We ran DFT (PBEsol) on monoclinic Al$_{2}$AgLi$_{3}$Sr$_{2}$Se$_{8}$ (space group P2) and found that its crystallographic density D$_{x}$ is 4.381 g cm⁻³, its nearest-neighbor distance averaged over all atoms is 2.521 Å, its lattice parameter along the a axis is 6.908 Å, its lattice parameter b is 7.855 Å, its unit cell dimension c is 6.913 Å and its β (conventional cell) is 90.29 deg.

We ran TM on a neutral sulfur vacancy (6-fold site) in trigonal SnNb$_{6}$S$_{8}$ (space group P$\bar{3}$) (30-atom supercell, referenced to the pure elements) (remark: doubtful: it includes the strain energy of another functional's geometry) and found that its formation enthalpy is 3.4 eV.

We ran DFT (r2SCAN) on a neutral magnesium vacancy in monoclinic Cd$_{4}$Mg$_{2}$S$_{3}$Se$_{3}$ (space group P2/m) (supercell size: 24 atoms) and found that its mean outward NN displacement Δr around the defect is 0.093 Å and its maximum atomic displacement in the host lattice is 0.267 Å.

When orthorhombic W$_{4}$V$_{8}$Zr$_{4}$CN$_{7}$ (space group Fmm2) is calculated with DFT (r2SCAN), the volume is 12 A^3/atom.

We ran DFT (r2SCAN) on a neutral nitrogen vacancy (site 2 of 3) in orthorhombic TaLuN$_{2}$O (space group Pmc2$_{1}$) (40-atom supercell, referenced to the pure elements) and found that its formation enthalpy is 3.8 eV.

We ran DFT (r2SCAN) on VW3Cr4 (space group P4/mmm) and found that its volume is 13 A^3/atom.

When a neutral N interstitial in Ba6Sr2Pd (space group Fm-3m) (36-atom cell) is calculated with DFT (PBEsol) (remark: doubtful: the moment doesn't fit the electron count, so bands are partly filled on this k-mesh), the net spin magnetisation per cell is 1.269 μ_B and the maximum local spin moment is 0.027 μ_B.

When triclinic ordered Cs$_{0.75}$Rb$_{0.25}$Hg (space group P1) is calculated with DFT (r2SCAN), the crystallographic density D$_{x}$ is 5.640 g cm⁻³, the nearest-neighbor distance averaged over all atoms is 3.436 Å, the lattice parameter along the a axis is 7.172 Å, the lattice parameter b is 7.543 Å, the unit cell dimension c is 7.627 Å and the Cs–neighbour distance averaged over the 13 closest atoms is 4.255 Å.

When orthorhombic Mo$_{2}$W$_{3}$Nb$_{3}$ (100) (space group Immm) (t$_{film}$ = 9.0 Å) is calculated with HSE12 (remark: doubtful: it includes the strain energy of another functional's geometry), the E$_{surf}$ is 3.2 J/m2.

When gold at the copper position in orthorhombic Cu$_{2}$SrO$_{3}$ (space group Cmmm) (1 out of 12) is calculated with DFT (PBEsol), the D(E) averaged from about 0.4 eV below to about 0.4 eV above E$_{F}$ is 0.297 states/eV per atom.

We ran DFT (PBEsol) on a (11-20) film of InGaTe (about 8 Å thick, with Y for the outermost In) and found that its work function is 4.1 eV.

We ran hybrid DFT (HSE06) on tetragonal Cu$_{4}$Ag$_{3}$ (100) (space group I4/mmm) (t$_{film}$ = 5.7 Å) and found that its D(E) averaged from about 0.2 eV below to about 0.2 eV above E$_{F}$ is 0.277 states/eV per atom.

When tetragonal Ru$_{2}$ZrGe$_{2}$ (space group I4/mmm) is calculated with HISS, the calculated band gap is 0.0 eV.

We ran DFT (PBEsol) on monoclinic SnZrCa$_{2}$N$_{4}$ (space group P2/m) and found that its calculated band gap is 1.0 eV.

We ran r2SCAN+D3(BJ)-ATM on a neutral rubidium vacancy in tetragonal HfRb$_{2}$ClBr$_{5}$ (space group I4mm) (supercell size: 36 atoms) and found that its calculated largest energy gap near the Fermi level is 3.594 eV.

We ran r2SCAN+rVV10 on cubic Rh$_{6}$Mn$_{2}$B (111) (space group Fm$\bar{3}$m) (t$_{film}$ = 17.9 Å) and found that its net magnetization is 1.0 μB/atom.